Calculations on an isolated neutral N–Sc atom pair (lowest electronic state found, head-on collision, by centre-of-mass energy) with scalar-relativistic LDA (remark: not checked against measurements; the basis may hold a barely bound electron too tightly) yield a distance of closest approach at 300 eV of 0.541 Å.

With PBEsol ΔSCF on r2SCAN+rVV10 geometries, we obtain for a Cl atom (in Cl3Hf; bonded to Hf; accepting an H bond from O) of the adsorbed product of the step O-H* + HfCl4 → O-HfCl3* + HCl on (010)-oriented β-Ga2O3 with a hydroxylated surface (terminal OH: 5.8 × 10¹⁴ cm⁻², bridging OH: 5.8 × 10¹⁴ cm⁻²) (coverage 0.73 per nm²) (remark: not checked against measurements; the product may have lower forms) a Cl 2p3/2 binding energy shift relative to Cl bonded to Hf in gas-phase HfCl4 of -2.01 eV.

With PBE0-D3(BJ), we obtain for gaseous SiMe3(acac) (acac: acetylacetonato) a d(Si-C), centre to ligand of 1.864 Å, a smallest Si-O interatomic distance, central atom to ligand of 1.683 Å, a maximum Si-O distance between the central atom and its ligands of 5.514 Å, an IAO atomic charge at the Si centre of 1.38 e and a QTAIM charge on the central Si of 2.96 e.

Calculations on an O atom (bonded to 1 In, 1 Ga and 2 Zn; 3.04 Å from the defect) at an O vacancy holding one H (charge +1; as H on metal; the missing O was bonded to 2 Ga and 1 Zn; nearest metals Ga at 1.9 Å, Zn at 2.4 Å, Ga at 2.9 Å, Ga at 3.0 Å and In at 3.5 Å) in amorphous InGaZnO4 with HSE06 on r2SCAN geometries (remark: such values missed their lab check; a learned potential made the glass) yield a ¹⁷O quadrupolar coupling constant C_Q of 2.17 MHz.

With a collision-limit estimate on ωB97M(2)//PBE0-D3(BJ) with Lindemann falloff, we obtain for the gas-phase reaction PH3 → PH2 + H (remark: not checked against measurements) a log₁₀ k_ub (s⁻¹), upper bound at T = 300 °C and p(N2) = 100 Pa of -20.2.

Calculations on monoclinic (P21/c) Hf0.5Zr0.5O2 with Gd on 12.5% of the cation sites, Ce on 6.25% of the cation sites and compensating vacancies on 3.12% of the O sites (stress-free, one quasi-random Hf13Zr13Gd4Ce2O62 cell) with r2SCAN+rVV10 (remark: not checked against measurements; the polar phase is strongly distorted; a more distorted form of the stress-free polar phase is lower) yield a relative energy with respect to the ferroelectric Pca2_1 phase of 10.3 meV per formula unit.

With r2SCAN-D4//ωB97X-D3(BJ), we obtain for gaseous Rh(thd) (name: (2,2,6,6-tetramethyl-3,5-heptanedionato)rhodium) (remark: a ground state's spin is unsure) an E_el(S = 1) − E_el(S = 0) of 0.12 eV.

With transition-state theory on ωB97M-V//r2SCAN+rVV10, we obtain for the reaction [C5H15N2Si]* + Ru(tmm)(CO)3 → [C5H15N2Si]Ru(tmm)(CO)2* + CO (Ru(tmm)(CO)3 = tricarbonyl(trimethylenemethane)ruthenium) at a full inhibitor layer of tris(dimethylamino)(methyl)silane (bound by SiMe(NMe2)3 + H* → SiC5H15N2* + C2H7N; 1.4 per nm²) on non-crystalline SiO2 with 4.1 surface OH groups per square nanometer (1.45 nm² cell, gas at 10 Pa) (remark: not checked against measurements; an unconfirmed saddle; one patch of a glass that a learned potential made; the slab has a lower form; with estimated vibrations) a log10(net TOF / s⁻¹) at 150 °C, without competing reactions of -16.9, a log10(net TOF / s⁻¹) at 250 °C, without competing reactions of -14.0 and a log10(net TOF / s⁻¹) at 350 °C, without competing reactions of -12.0.